Compound & Space group & Case & Functional & Calculated lowest direct bandgap [eV] \\
\hline
Zn₂As₂O₇ (zinc pyroarsenate) & C2/m & (010) biaxial strain, ε∥ = +2%, ε⊥ = 0 & r2SCAN meta-GGA & 2.911 \\